First-principles data

Calculations on WO2F2 (No. 26) with the single-layer tool (HSE06, on r2SCAN+D4's structure) yield an Eg (HSE06, freestanding monolayer) of 3.83 eV.
With HSE06, we obtain for tetradymite (Bi2Te2S) (R-3m) an Eg (HSE06, freestanding monolayer) of 1.45 eV.
Calculations on Ga2S3 (No. 166) with the single-layer tool (HSE06, on r2SCAN+rVV10's structure) yield an Eg (HSE06, freestanding monolayer) of 1.32 eV.
With the single-layer tool (HSE06, on r2SCAN+rVV10's structure), we obtain for tetradymite-type Sb2Te2Se (No. 166) an Eg (HSE06, freestanding monolayer) of 1.03 eV.
With the single-layer tool (HSE06, on r2SCAN+D4's structure), we obtain for rhombohedral Sb2Te3 (R-3m) an Eg (HSE06, freestanding monolayer) of 1.08 eV.
Calculations on ZnIn2TeS3 (No. 6) (orbitals: In S Te Zn) with the single-layer tool (HSE06, on r2SCAN+rVV10's structure) yield an Eg (HSE06, freestanding monolayer) of 0.52 eV.
With the single-layer tool (HSE06, on r2SCAN+D4's structure), we obtain for Ga2SeS (P-3m1) an Eg (HSE06, freestanding monolayer) of 3.11 eV.
With the single-layer tool (HSE06, on r2SCAN+rVV10's structure), we obtain for Bi2OS2 (No. 129) an Eg (HSE06, freestanding monolayer) of 1.31 eV.
Calculations on tetradymite-type Bi2Te2Se (No. 166) with the single-layer tool (HSE06, on r2SCAN+rVV10's structure) yield an Eg (HSE06, freestanding monolayer) of 1.35 eV.
With the single-layer tool (HSE06, on r2SCAN+D4's structure), we obtain for ordered Bi2Se1.5S1.5 (No. 26) an Eg (HSE06, freestanding monolayer) of 1.86 eV.
Calculations on Sb2AsSe2 (No. 12) with the single-layer tool (HSE06, on r2SCAN+D4's structure) yield an Eg (HSE06, freestanding monolayer) of 1.25 eV.
With the single-layer tool (HSE06, on r2SCAN+D4's structure), we obtain for GeSe (Cmcm) an Eg (HSE06, freestanding monolayer) of 1.31 eV.
With the single-layer tool (HSE06, on r2SCAN+D4's structure), we obtain for WO2Cl2 (Pmc21) an Eg (HSE06, freestanding monolayer) of 3.32 eV.